{"compound": "bare Mo(110) versus amorphous SiO2 with 4.1 OH per nm²", "system": "initial uptake of Mo(CO)6 after the inhibitor pivalic acid (100 Pa; a full layer wherever it stays), precursor at 10 Pa", "method": "transition-state theory on optB88-vdW//r2SCAN+rVV10 (no better than guessing on published processes)", "remark": "r2SCAN+rVV10 missed its lab check on sticking probabilities; first steps on ideal surfaces, not a film's selectivity; one patch of a glass that a learned potential made; the limits are for a further step that takes 1 s or no time; the slab has a lower form; this approach missed its lab check on selectivity; uptake on Mo(110) is rough", "lower bound on log10 of the ratio of uptake rates, Mo(110) to SiO₂, at 150 °C": -19.3, "upper end of the range of log10(rate on Mo(110) / rate on SiO₂) for uptake at 150 °C": -9.2}